4H-SiC:Al ([Al] = 10^20.7 cm⁻³, growth temperature 2200 °C, anion share 0.8) by VASP (PBEsol) -> log₁₀ of the hole density in cm⁻³ 20.70, acceptor ionization energy 0.160 eV, log10 of the compensating charge density in cm⁻³ 17.86, supersaturation in energy terms 0.0212 eV
Ge, doped with 10^20.08 cm⁻³ Ga, grown at 825 °C by VASP (PBEsol with hybrid band edges) -> log₁₀ of the hole density in cm⁻³ 20.08, acceptor ionization energy 0.00817 eV, log10 of the compensating charge density in cm⁻³ 13.26, supersaturation in energy terms -0.356 eV
10^20.7 cm⁻³ Nb-doped MoSe<sub>2</sub> from growth at 1100 °C and anion share 0.6 by HSE06 defect energies with mass action -> log₁₀ of the hole density in cm⁻³ 20.70, supersaturation in energy terms -0.164 eV
niobium-doped MoS<sub>2</sub> with a dopant concentration of 10^20.65 cm⁻³, annealed at 775 °C after growth at 1100 °C, an anion share of 0.8 and a hydrogen partial pressure of 10^−3 bar by VASP (PBEsol with hybrid band edges) (remark: hydrogen from H2 or its compound with the anion, whichever gives it the lower chemical potential) -> log₁₀ of the hole density in cm⁻³ 20.65, acceptor ionization energy 0.177 eV, log₁₀ of the solute saturation concentration in cm⁻³ 20.49, supersaturation in energy terms 0.113 eV
WSe2, doped with 10^19.7 cm⁻³ Ta, grown at 1100 °C with anion share 0.3 by HSE06 defect energies with mass action -> log₁₀ of the hole density in cm⁻³ 18.77, log₁₀ of the solute saturation concentration in cm⁻³ 20.99, supersaturation in energy terms -0.863 eV
10^19.2 cm⁻³ Ga-doped silicon grown at a temperature of 1100 °C by HSE (25% exact exchange in Si, 33% in Ge) defect energies in mass action -> log₁₀ of the hole density in cm⁻³ 19.20, log₁₀ of the solute saturation concentration in cm⁻³ 19.90, supersaturation in energy terms -0.336 eV
10^18.72 cm⁻³ Tl-doped SnS from growth at 700 °C and anion share 1 by our DFT code (r2SCAN) -> log₁₀ of the hole density in cm⁻³ 20.41, log10 of the compensating charge density in cm⁻³ 15.35
10^17.6 cm⁻³ Nb-doped WS<sub>2</sub> from growth at 700 °C and anion share 0.6 by VASP (PBEsol with hybrid band edges) -> log₁₀ of the hole density in cm⁻³ 16.70, supersaturation in energy terms -0.907 eV
InAs with 47% GaAs, doped with 10^18.45 cm⁻³ Cd, grown at 600 °C with anion share 0.2 and 10^−1 bar of hydrogen, annealed at 400 °C by VASP (PBEsol) -> log₁₀ of the hole density in cm⁻³ 18.53, acceptor ionization energy 0.0203 eV, supersaturation in energy terms -0.188 eV
10^17.2 cm⁻³ Cd-doped GaSe from growth at 900 °C and anion share 0.7 by HSE06 defect energies in mass action -> log₁₀ of the hole density in cm⁻³ 15.79, log₁₀ of the solute saturation concentration in cm⁻³ 17.79, supersaturation in energy terms -0.237 eV
AlSb (Zn doping 10^20.62/cm³, Te doping 10^20.3/cm³, growth temp. 700°C, anion share 0.9) by VASP (PBEsol with hybrid band edges) -> log₁₀ of the hole density in cm⁻³ 19.88, acceptor ionization energy 0.0335 eV, supersaturation in energy terms 0.114 eV
CuBr, doped with 10^17.9 cm⁻³ Li, grown at 100 °C with anion share 0.8 by VASP (PBEsol with hybrid band edges) -> log₁₀ of the hole density in cm⁻³ 14.96, acceptor ionization energy 0.238 eV, log10 of the compensating charge density in cm⁻³ 18.43
solid solution of 47 mol% GaAs in InAs, Zn-doped at a level of 10^19.3 cm⁻³, grown under hydrogen (10^−1 bar, 600 °C, anion share 0.85) and thermally annealed at 400 °C by our DFT code (r2SCAN) -> log₁₀ of the hole density in cm⁻³ 19.30, acceptor ionization energy 0.0188 eV, log10 of the compensating charge density in cm⁻³ 14.66, log₁₀ of the solute saturation concentration in cm⁻³ 20.01, supersaturation in energy terms -0.268 eV
magnesium-doped GaP with a dopant concentration of 10^18.1 cm⁻³, annealed at 500 °C after growth at 1000 °C, an anion share of 0.8 and a hydrogen partial pressure of 10^−2 bar by our DFT code (r2SCAN) -> log₁₀ of the hole density in cm⁻³ 18.00, acceptor ionization energy 0.0392 eV, supersaturation in energy terms -0.607 eV
ZnTe, doped with 10^16.89 cm⁻³ N, grown at 1000 °C with anion share 0.31 by VASP (PBEsol) -> log₁₀ of the hole density in cm⁻³ 18.61, log10 of the compensating charge density in cm⁻³ 14.15, supersaturation in energy terms -0.343 eV
10^18.82 cm⁻³ Zn-doped GaAs from growth at 800 °C and anion share 0.4 by VASP (PBEsol with hybrid band edges) -> log₁₀ of the hole density in cm⁻³ 18.82, log10 of the compensating charge density in cm⁻³ 14.58, log₁₀ of the solute saturation concentration in cm⁻³ 19.76, supersaturation in energy terms -0.408 eV